Simulation summary

Compound; Symmetry; Case; Functional; Remark; Result
Ga2NbScSb2; Amm2, no. 38; -; DFT (PBEsol); -; calculated band gap 0.00 eV
VTiTa2Se8; C2/m, no. 12; -; DFT (PBE); doubtful: it includes the strain energy of another functional's geometry; formation energy -0.70 eV per atom
In4Se3S; P3m1; under +1% of biaxial strain in the (0001) plane; DFT (r2SCAN); -; "calculated widest gap near the Fermi level 0.668 eV; calculated gap between filled and empty levels 0.668 eV"
AlGaSb2; Cm, no. 8; (010) facet, slab thickness = 11.0 Å; PET-MAD-S 1.6 (machine-learned potential); -; surface energy 0.62 J/m²
CuAl2; P-3m1, no. 164; (10-10) facet, slab thickness = 4.9 Å; DFT (PBE); -; work function 4.29 eV
PbO; P4/nmm; sheet, 3 layers; r2SCAN+rVV10; -; ionization energy 4.40 eV
SbVC2; R3m; sheet, 1 layer; hybrid DFT (HSE06); doubtful: the step to a band edge, which was taken from another method's bands, may not hold here; electron affinity 5.25 eV
fluorite-type CoSi2; -; (110) facet, slab thickness = 5.7 Å; DFT (PBEsol); -; density of states within about 0.2 eV of the Fermi level 0.484 states/eV per atom